the reaction N2H4* → NH2NH* + H* on Mo(321) precovered with 6.3 Br per nm², 1.11 nm² cell
functional: rev-vdW-DF2
remark: this method missed its lab check on clean surfaces' barriers; the barrier may be too high, as the path starts above the reactants' lowest state; any barrier to entering the layer is left out
apparent activation barrier, referenced to the gas-phase reactant: -0.84 eV

cadmoselite (cadmium(II) selenide), point defect Auᵢ
functional: HSE06 hybrid DFT
nearest-neighbour distance dNN of Au (neighbour: Se), charge +1: 2.40 Å

distorted cubic TaN(100) without adsorbates, C atom (in C6H18N3Sn; bonded to 3 H and N; one of 6 alike) of reacted Sn(NMe2)4 (split into C6H18N3Sn (on Ta) and C2H6N (on Ta)), θ = 0.65 nm⁻²
functional: r2SCAN ΔSCF on r2SCAN+rVV10 geometries
remark: its lab check passed, but had no case like this; the thin slab distorts; the surface is metastable, as it has a lower form; the slab is probably too thin, so it may be 0.4 eV off; other products may be lower
C 1s core-level binding energy (CLBE, Fermi-level reference, aligned to one measured peak): 286.24 eV

amorphous In-Ga oxide (In:Ga = 1:2), O atom (of a hydroxyl; neighbours Ga at 1.96 Å (which has 5 O), In at 2.23 Å (6 O); H at 0.971 Å; 0.97 Å from the defect) at interstitial H (charge +1; as a hydroxyl; nearest metals Ga at 2.5 Å, Ga at 2.7 Å, Ga at 2.7 Å, In at 2.7 Å and Ga at 3.3 Å)
functional: HSE06 ΔSCF on r2SCAN geometries
remark: a learned potential made the glass; without the cell's charged background, about 0.2 eV higher per unit of positive charge
XPS chemical shift ΔEb of the O 1s level relative to its mean in the defect-free film: 1.25 eV

slab model of the tetragonal Hf₀.₅Zr₀.₅O₂ (112) surface (P42/nmc, free-standing, 8 cation layers), (hkl) in the 3.6 × 3.6 × 5.2 Å cell setting, Hf/Zr ordered in alternate planes, in-plane εxx = εyy = -1.5%, no adsorbates
functional: one-shot HSE06 on r2SCAN+rVV10 orbitals and geometries
remark: not checked against measurements; the k-mesh can miss a band edge
IP (average of both sides): 7.06 eV
E_vac − E_CBM averaged over both faces: 2.04 eV

SiH₃CH₃ on tetragonal MoSi₂(112), Si-terminated, precovered with C₆H₆ (1.8 nm⁻²), lateral cell area: 1.65 nm²
functional: rev-vdW-DF2
d(C–H) in the adsorbate: 1.10 Å
d(C–Si) in the adsorbate: 1.88 Å
largest Si-H bond length inside the adsorbate: 1.50 Å

gaseous MoH2Cl4, name: tetrachlorodihydridomolybdenum
functional: G0W0@ωB97X-D3(BJ)//ωB97X-D3(BJ)
remark: not checked against measurements
binding energy of occupied level 7, counted from the highest, with levels of like energy grouped: 14.0 eV
binding energy of occupied level 8, counted from the highest, with levels of like energy grouped: 14.0 eV
binding energy of occupied level 9, counted from the highest, with levels of like energy grouped: 14.2 eV
binding energy of occupied level 10, counted from the highest, with levels of like energy grouped: 14.9 eV
binding energy of occupied level 11, counted from the highest, with levels of like energy grouped: 15.3 eV
binding energy of occupied level 12, counted from the highest, with levels of like energy grouped: 25.0 eV

O-vacancy–2F complex near the interface of a HfSiO₄ overlayer on Si(001), 0.4 Å into amorphous HfSiO₄ from interface 1, the upper Si(001) face against HfSiO₄
functional: HSE06 hybrid DFT
remark: one site in one model; shallow levels aren't counted
stable charge state throughout the Si band gap: 0.00 e

bare Pd(111), O atom (bonded to C; O-C 1.17 Å; one of 2 alike) of intact adsorbed Mo(CO)6, coverage 0.95 per nm²
functional: r2SCAN+rVV10
remark: at best metastable, as a reacted form is lower
Δz above the uppermost heavy atom of the adsorbate-free surface: 2.7 Å

an α-In2Se3-type monolayer of AlInSSe2 (Se-Al-S-In-Se from the bottom), the polar form is the one with its fourfold metal below, in the reversed form with its fourfold metal above, on the polar form's lattice
functional: r2SCAN+rVV10
remark: not checked against measurements
r(Al–Se) at the 6-coordinate Al site: 2.52 Å
r(Al–S) at the 6-coordinate Al site: 2.66 Å
r(In–S) at the 4-coordinate In site: 2.40 Å
r(In–Se) at the 4-coordinate In site: 2.60 Å

pristine Ru(0001) slab, band of the C-H stretch of CH bonded to two C and two Ru (2 modes per cell) at the reacting site after the step RuCp2 → C10H9Ru* + H* (RuCp2 dissociates at a C-H bond of a ring), A_cell = 1.0 nm²
functional: DFT (PBEsol)
remark: such values missed their lab check in r2SCAN+rVV10; the product may have lower forms
intensity-weighted band center in the harmonic approximation: 3035 cm-1

gallium vacancy near the interface of SiO₂ with the (11̄00) surface of GaN, GaN side of interface 2, depth 1.5 Å, 4 N first neighbours
functional: TASK
remark: one site in one model; the defect moves or rebonds away from this site; the same calculation in HSE06 missed its lab check
effective electron correlation energy, U_eff, of the defect in charge state +3: 1.32 eV
effective electron correlation energy, U_eff, of the defect in charge state +2: -0.23 eV
effective electron correlation energy, U_eff, of the defect in charge state +1: 0.08 eV
effective electron correlation energy, U_eff, of the defect in charge state 0: 0.49 eV